Computed values

Interstitial H in PbZrO3 (Pbam) (in the growth that favours it most, with chemical potentials relative to the elements of -0.71 eV for H) was studied in r2SCAN with HSE06 band edges (remark: a lower state may be missing; not checked against measurements), where its energy of formation for net charge +1 with the electron chemical potential at the VBM equals -1.21 eV, its energy of formation for net charge -1 with the electron chemical potential at the VBM equals 4.66 eV and its defect formation energy E^f for a mid-gap Fermi level equals 0.72 eV.